Computed values

With r2SCAN + SOC, we obtain for D022-TiGa3 (relaxed using the r2SCAN functional) a ρλ along the a axis at constant λ of 14.0 ×10⁻¹⁶ Ω m², a resistivity–mean free path product for transport along c, constant-λ approximation of 15.1 ×10⁻¹⁶ Ω m² and a ρ_0λ from the directionally averaged conductivity in the constant-mean-free-path approximation of 14.3 ×10⁻¹⁶ Ω m².
Calculations on B2 YCd (Pm-3m) (relaxed using the r2SCAN functional) with DFT-PBEsol yield a product of bulk resistivity and electron mean free path, ρ₀λ, for constant mean free path of 12.5 ×10⁻¹⁶ Ω m².
Calculations on 4H-Ag (P63/mmc) with RPBE (remark: not checked against measurements) yield a ρλ along the a axis at constant λ of 8.86 ×10⁻¹⁶ Ω m², a resistivity–mean free path product for transport along c, constant-λ approximation of 9.26 ×10⁻¹⁶ Ω m² and a direction-averaged ρ₀λ product (constant mean free path approximation) of 8.99 ×10⁻¹⁶ Ω m².
Calculations on V2CAs (P63/mmc) (r2SCAN structure) with DFT-HSE06 yield a ρλ along the a axis at constant λ of 15.2 ×10⁻¹⁶ Ω m², a resistivity–mean free path product for transport along c, constant-λ approximation of 9.30 ×10⁻¹⁶ Ω m² and a ρ_0λ from the directionally averaged conductivity in the constant-mean-free-path approximation of 12.5 ×10⁻¹⁶ Ω m².
Calculations on hexagonal LuNiP (P63/mmc) (relaxed using the r2SCAN functional) with DFT-r2SCAN yield a ρλ along the a axis at constant λ of 16.5 ×10⁻¹⁶ Ω m², a resistivity–mean free path product for transport along c, constant-λ approximation of 16.1 ×10⁻¹⁶ Ω m² and a ρ_0λ from the directionally averaged conductivity in the constant-mean-free-path approximation of 16.3 ×10⁻¹⁶ Ω m².
With TASK, we obtain for cubic diiridium phosphide (Fm-3m) (remark: not checked against measurements; the lattice has imaginary phonons at 295 K in one or more functionals) a product of bulk resistivity and electron mean free path, ρ₀λ, for constant mean free path of 9.16 ×10⁻¹⁶ Ω m².
With DFT-HSE06, we obtain for ZrBr (R-3m) (r2SCAN structure) (remark: without dispersion, so weakly bound layers or chains may lie too far apart; its Fermi surface is small, so slight doping could change this greatly; it has a gap, or nearly one, in some functional, so may be no metal) a ρλ along the a axis at constant λ of 301 ×10⁻¹⁶ Ω m², a resistivity–mean free path product for transport along c, constant-λ approximation of 19200 ×10⁻¹⁶ Ω m² and a ρ_0λ from the directionally averaged conductivity in the constant-mean-free-path approximation of 448 ×10⁻¹⁶ Ω m².
Calculations on tetragonal LiGe (I41/a) (relaxed using the r2SCAN functional) with r2SCAN + SOC (remark: its Fermi surface is small, so slight doping could change this greatly) yield a ρλ along the a axis at constant λ of 149 ×10⁻¹⁶ Ω m², a resistivity–mean free path product for transport along c, constant-λ approximation of 179 ×10⁻¹⁶ Ω m² and a ρ_0λ from the directionally averaged conductivity in the constant-mean-free-path approximation of 158 ×10⁻¹⁶ Ω m².